thermal ALD of Rh on Rh(211) from Rh(acac)(cod), then H2, doses: 10 Pa for 2 s then 100 Pa for 10 s, with 5 s purges, acac: acetylacetonate, cod: 1,5-cyclooctadiene
functional: a mean-field microkinetic model on RPBE//rev-vdW-DF2 (worse than guessing on published processes)
remark: this model missed its lab check; every site acts as a step edge in the model; the precursor already loosens a ligand as it lands; the model has no sink for the precursor's carbon, so any that stays limits growth; no growth of Rh; that may be false, as this functional puts deposition too far uphill
net Rh growth per cycle (100 °C): 0.00 atoms/nm²
net Rh growth per cycle (200 °C): 0.035 atoms/nm²
net Rh growth per cycle (300 °C): 0.034 atoms/nm²
net Rh growth per cycle (400 °C): 0.027 atoms/nm²